First-principles data

* low-cristobalite SiO₂(101) carrying 4.9 single silanol (≡Si–OH) sites per nm², etch step (*O)3SiF + PF3(g) → (*O)2SiF2 + *OPF2 (PF3 breaking the Si-O back bond), 1.63 nm² surface cell: transition-state theory on RPBE//r2SCAN+rVV10 (remark: r2SCAN+rVV10 missed its lab check on barriers) log10 of the reaction rate per free site in s⁻¹ from the gas phase at 1 Torr and 25 °C -41.6, log10 of the reaction rate per free site in s⁻¹ from the gas phase at 1 Torr and 250 °C -23.3, log10 of the reaction rate per free site in s⁻¹ from the gas phase at 1 Torr and 600 °C -13.3
* F/H-terminated GaN(101̄0) (one F per surface Ga, one H per surface N), etch step *NH + HF(g) → F (on 1 Ga) + *NH-H (HF splitting its H-F bond), 0.99 nm² surface cell: transition-state theory on r2SCAN+rVV10 (remark: not checked against measurements) log10 of the reaction rate per free site in s⁻¹ from the gas phase at 1 Torr and 25 °C -14.9, log10 of the reaction rate per free site in s⁻¹ from the gas phase at 1 Torr and 250 °C -7.5, log10 of the reaction rate per free site in s⁻¹ from the gas phase at 1 Torr and 600 °C -3.5, log10 of the forward rate constant (s⁻¹) at 25 °C, starting from the adsorbed reactant -14.6, log10 of the forward rate constant (s⁻¹) at 250 °C, starting from the adsorbed reactant -3.1, log10 of the forward rate constant (s⁻¹) at 600 °C, starting from the adsorbed reactant 3.0
* a-InGaZnO₄ surface, OH coverage 6.9 nm⁻², reaction O-GaMe2* + H2O → O-GaMe(OH)* + CH4 (co-reactant's ligand exchange; following O-H* + GaMe3 → O-GaMe2* + CH4; the grafted Ga is bonded to two O of the surface), 1.16 nm² surface cell: transition-state theory on rev-vdW-DF2//r2SCAN+rVV10 (remark: r2SCAN+rVV10 missed its lab check on barriers; a lower path may exist; one patch of a glass that a learned potential made; other bonds change too; the barrier may be largely the molecule's release from another site) log10 of the reaction rate per free site in s⁻¹ from the gas at 1 Torr and 100 °C -5.3, log10 of the reaction rate per free site in s⁻¹ from the gas at 1 Torr and 200 °C -3.9, log10 of the reaction rate per free site in s⁻¹ from the gas at 1 Torr and 300 °C -2.9, log10 of the reaction rate per free site in s⁻¹ from the gas at 1 Torr and 400 °C -2.2, base-10 logarithm of the rate constant (s⁻¹) at 100 °C, with the adsorbed state as the initial state -4.9, base-10 logarithm of the rate constant (s⁻¹) at 200 °C, with the adsorbed state as the initial state -1.2
* β-Si₃N₄(0001) with 6.0 × 10¹⁴ OH/cm² and 6.0 × 10¹⁴ NH/cm², etch step (*N)2(*NH)SiF + HF(g) → (*N)(*NH)SiF2 + *NH (HF breaking the Si-N back bond (to *N)), 1.50 nm² surface cell: transition-state theory on HSE06-D3(BJ)//r2SCAN+rVV10 with a CCSD(T) cluster correction (remark: r2SCAN+rVV10 missed its lab check on barriers; the saddle may be that of another motion; the surface is metastable, as it has a lower form) log10 of the reaction rate per free site in s⁻¹ from the gas phase at 1 Torr and 25 °C -14.7, log10 of the reaction rate per free site in s⁻¹ from the gas phase at 1 Torr and 250 °C -7.6, log10 of the reaction rate per free site in s⁻¹ from the gas phase at 1 Torr and 600 °C -3.8, log10 of the forward rate constant (s⁻¹) at 25 °C, starting from the adsorbed reactant -11.6, log10 of the forward rate constant (s⁻¹) at 250 °C, starting from the adsorbed reactant -1.7, log10 of the forward rate constant (s⁻¹) at 600 °C, starting from the adsorbed reactant 3.6
* Si0.5Ge0.5(100)-(2×1), with one F on each dimer atom, etch step (*Ge)(*GeF)(*Si)SiF + HF(g) → (*Ge)(*GeF)SiF2 + *SiH (HF breaking the Si-Si back bond), at the Si that starts bonded to F at 1.59, Si at 2.35, Ge at 2.39 and Ge at 2.47 Å, whose 2.35 Å bond breaks, 1.22 nm² cell: transition-state theory on HSE06-D3(BJ)//r2SCAN+rVV10 (remark: r2SCAN+rVV10 missed its lab check on barriers; one random arrangement of the alloy) log10 of the reaction rate per free site in s⁻¹ from the gas phase at 1 Torr and 25 °C -18.1, log10 of the reaction rate per free site in s⁻¹ from the gas phase at 1 Torr and 250 °C -9.1, log10 of the reaction rate per free site in s⁻¹ from the gas phase at 1 Torr and 600 °C -4.3, log10 of the forward rate constant (s⁻¹) at 25 °C, starting from the adsorbed reactant -15.4, log10 of the forward rate constant (s⁻¹) at 250 °C, starting from the adsorbed reactant -3.4, log10 of the forward rate constant (s⁻¹) at 600 °C, starting from the adsorbed reactant 3.0
* H-covered 3C-SiC(001)-2×1, reaction CH3(g) + H* → CH4(g) (abstraction by a radical) at a surface Si atom, 1.52 nm² surface cell: transition-state theory on rev-vdW-DF2//r2SCAN+rVV10 (remark: r2SCAN+rVV10 missed its lab check on barriers) log10 of the reaction rate per free site in s⁻¹ from the gas at 1 Torr and 1100 °C 4.2, log10 of the reaction rate per free site in s⁻¹ from the gas at 1 Torr and 1350 °C 4.3, log10 of the reaction rate per free site in s⁻¹ from the gas at 1 Torr and 1600 °C 4.4
* hydroxylated m-HfO₂(1̄11), OH_t = 2.3 nm⁻² and OH_br = 2.3 nm⁻² (t = terminal, br = bridging), reaction O-Hf(OMe)3* + H2O → O-Hf(OH)(OMe)2* + MeOH (co-reactant's ligand exchange; following O-H* + Hf(OMe)4 → O-Hf(OMe)3* + MeOH; the grafted Hf is bonded to two O of the surface), 1.31 nm² surface cell: transition-state theory on RPBE//r2SCAN+rVV10 (remark: r2SCAN+rVV10 missed its lab check on barriers; the barrier may be largely the molecule's release from another site; the products lie above the transition state) log10 of the reaction rate per free site in s⁻¹ from the gas at 1 Torr and 300 °C -1.1, log10 of the reaction rate per free site in s⁻¹ from the gas at 1 Torr and 400 °C -0.6, base-10 logarithm of the rate constant (s⁻¹) at 100 °C, with the adsorbed state as the initial state 1.8, base-10 logarithm of the rate constant (s⁻¹) at 200 °C, with the adsorbed state as the initial state 4.2, base-10 logarithm of the rate constant (s⁻¹) at 300 °C, with the adsorbed state as the initial state 5.8, base-10 logarithm of the rate constant (s⁻¹) at 400 °C, with the adsorbed state as the initial state 6.9
* Si(001)-(2×1)-H surface with SB steps (rebonded), reaction Si3H8(g) + H* → SiH3* + Si2H6(g) (exchange with a surface group; the molecule's Si atom gives one of its own H atoms to the leaving group, and takes the surface's) at a surface Si atom that is rebonded to a step, 4.73 nm² surface cell: transition-state theory on rev-vdW-DF2//r2SCAN+rVV10 (remark: not checked against measurements; a lower path may exist) log10 of the reaction rate per free site in s⁻¹ from the gas at 1 Torr and 400 °C -9.0, log10 of the reaction rate per free site in s⁻¹ from the gas at 1 Torr and 600 °C -6.6, log10 of the reaction rate per free site in s⁻¹ from the gas at 1 Torr and 800 °C -5.1, log10 of the reaction rate per free site in s⁻¹ from the gas at 1 Torr and 1000 °C -4.0, base-10 logarithm of the rate constant (s⁻¹) at 400 °C, with the adsorbed state as the initial state -0.3, base-10 logarithm of the rate constant (s⁻¹) at 600 °C, with the adsorbed state as the initial state 2.6
* clean Ge(001)-2×1, reaction SiH4(g) → SiH3* + H* (dissociative adsorption) at neighbouring atoms of two dimers in one row (bare Ge and bare Ge), 2.56 nm² cell: transition-state theory on HSE06-D3(BJ)//r2SCAN+rVV10 (remark: r2SCAN+rVV10 missed its lab check on barriers; a lower path may exist) log10 of the reaction rate per free site in s⁻¹ from the gas at 1 Torr and 300 °C 0.5, log10 of the reaction rate per free site in s⁻¹ from the gas at 1 Torr and 400 °C 0.9, log10 of the reaction rate per free site in s⁻¹ from the gas at 1 Torr and 500 °C 1.2, base-10 logarithm of the rate constant (s⁻¹) at 300 °C, with the adsorbed state as the initial state 6.0, base-10 logarithm of the rate constant (s⁻¹) at 400 °C, with the adsorbed state as the initial state 6.9, base-10 logarithm of the rate constant (s⁻¹) at 500 °C, with the adsorbed state as the initial state 7.6
* adsorbate-free α-Al₂O₃(0001), etch step CH3F(g) → CH3 (on 1 O) + F (on 1 Al) (CH3F breaking its C-F bond), 1.37 nm² surface cell: transition-state theory on RPBE//r2SCAN+rVV10 (remark: not checked against measurements) log10 of the reaction rate per free site (s⁻¹) from the gas at 1 Torr and 250 °C -5.5, log10 of the reaction rate per free site (s⁻¹) from the gas at 1 Torr and 600 °C -2.3, base-10 logarithm of the forward rate constant in s⁻¹ at 25 °C, with the adsorbed state as the initial state -6.6, base-10 logarithm of the forward rate constant in s⁻¹ at 250 °C, with the adsorbed state as the initial state 1.7, base-10 logarithm of the forward rate constant in s⁻¹ at 600 °C, with the adsorbed state as the initial state 6.2
* W(110), with half a layer of O in threefold hollows (2×1), etch step HF(g) → F (on 1 W) + H (on 1 O) (HF splitting its H-F bond, starting over W and O), 1.13 nm² surface cell: transition-state theory on RPBE//r2SCAN+rVV10 (remark: not checked against measurements) log10 of the reaction rate per free site (s⁻¹) from the gas at 1 Torr and 600 °C 2.1
* α-AlF₃(011̄2) plus one AlF₃ unit, ligand transfer F* + SiBr4 → Br* + SiFBr3, which hands Br to the added Al atom (originally bonded to 5 F), 1.92 nm² surface cell: transition-state theory on rev-vdW-DF2//r2SCAN+rVV10 (remark: r2SCAN+rVV10 missed its lab check on barriers; a higher saddle may lie on the way; a lower path may exist; the barrier may be largely the molecule's release from another site) log10 of the reaction rate per free site (s⁻¹) from the gas at 1 Torr and 150 °C -8.0, log10 of the reaction rate per free site (s⁻¹) from the gas at 1 Torr and 250 °C -6.2, log10 of the reaction rate per free site (s⁻¹) from the gas at 1 Torr and 350 °C -5.0, base-10 logarithm of the forward rate constant in s⁻¹ at 150 °C, with the adsorbed state as the initial state -2.0, base-10 logarithm of the forward rate constant in s⁻¹ at 250 °C, with the adsorbed state as the initial state 0.8, base-10 logarithm of the forward rate constant in s⁻¹ at 350 °C, with the adsorbed state as the initial state 2.8
* fluorinated hexagonal wurtzite (P6_3mc) ZnO(101̄0) with 11.9 F/nm², ligand transfer F* + SiCl2(CH3)2 → Cl* + SiFCl(CH3)2, which hands Cl to a top Zn atom (originally bonded to 4 F and 1 O), 1.34 nm² surface cell: transition-state theory on RPBE//r2SCAN+rVV10 (remark: r2SCAN+rVV10 missed its lab check on barriers; a higher saddle may lie on the way; the surface is metastable, as it has a lower form) log10 of the reaction rate per free site (s⁻¹) from the gas at 1 Torr and 150 °C -13.7, log10 of the reaction rate per free site (s⁻¹) from the gas at 1 Torr and 250 °C -11.0, log10 of the reaction rate per free site (s⁻¹) from the gas at 1 Torr and 350 °C -9.1
* clean NiAl(110) surface, etch step NF3(g) → F (on 1 Al) + 2 F (each on 2 Al) + N (on 2 Al and 2 Ni) (NF3 breaking its N-F bond), 0.92 nm² surface cell: transition-state theory on r2SCAN+rVV10 (remark: not checked against measurements) log10 of the reaction rate per free site (s⁻¹) from the gas at 1 Torr and 25 °C 0.7, log10 of the reaction rate per free site (s⁻¹) from the gas at 1 Torr and 250 °C 1.3, log10 of the reaction rate per free site (s⁻¹) from the gas at 1 Torr and 600 °C 1.9, base-10 logarithm of the forward rate constant in s⁻¹ at 25 °C, with the adsorbed state as the initial state 8.8, base-10 logarithm of the forward rate constant in s⁻¹ at 250 °C, with the adsorbed state as the initial state 10.0
* hydroxylated rutile-phase SnO₂(110) bearing 4.7 terminal and 4.7 bridging OH groups per nm², reaction (O)2Sn(NMe2)2* + H2O → (O)2Sn(NMe2)(OH)* + HNMe2 (co-reactant's ligand exchange; following O-H* + Sn(NMe2)4 → O-Sn(NMe2)3* + HNMe2 and then O-H* + O-Sn(NMe2)3* → (O)2Sn(NMe2)2* + HNMe2; the grafted Sn is bonded to two O of the surface), 1.29 nm² surface cell: transition-state theory on ωB97M-V//r2SCAN+rVV10 (remark: r2SCAN+rVV10 missed its lab check on barriers; a lower path may exist; sensitive to the slab's thickness; the products lie above the transition state; the starting fragment isn't quite the equation's) log10 of the reaction rate per free site in s⁻¹ from the gas at 1 Torr and 100 °C 2.7, log10 of the reaction rate per free site in s⁻¹ from the gas at 1 Torr and 200 °C 2.4, log10 of the reaction rate per free site in s⁻¹ from the gas at 1 Torr and 300 °C 2.2, log10 of the reaction rate per free site in s⁻¹ from the gas at 1 Torr and 400 °C 2.1, base-10 logarithm of the rate constant (s⁻¹) at 100 °C, with the adsorbed state as the initial state 5.2, base-10 logarithm of the rate constant (s⁻¹) at 200 °C, with the adsorbed state as the initial state 6.9